Calculated properties

## L10 NiFe in P4/mmm, -1% biaxial strain in the (001) plane
r²SCAN results
near-Fermi-level density of states (DOS, window half-width ≈ 0.2 eV): 0.546 states/eV per atom
mean carrier speed at the Fermi energy: 5.439 10⁵ m/s
degree of spin polarisation around EF: -49.31 %
max. atomic spin moment ms: 2.819 μB
measured: unstrained Fe0.5Ni0.5 (alloy, Fm-3m): ordered moment 2.6 μB (for Fe, neutron diffraction and magnetometry)